Simulation summary

Crystal  Space group  Functional  Average volume per atom [Å³/atom]
intermetallic HfTiAl  #194  HSE06 hybrid DFT  18.3
ordered Rb₂Al₂.₅In₀.₅  #44  r2SCAN meta-GGA  33.2